First-principles data

C1 Ga1 Hf2 (space group P6₃/mmc) / hybrid DFT (HSE06) / density of states within about 0.2 eV of the Fermi level 0.214 states/eV per atom